Crystal, Space group, Theory, Formation energy [eV per atom]
Sc2InGaN4, Cm, DFT (PBEsol), -1.00
ScRh2PtB, "P4/mmm, tetragonal", hybrid DFT (HSE06), -1.02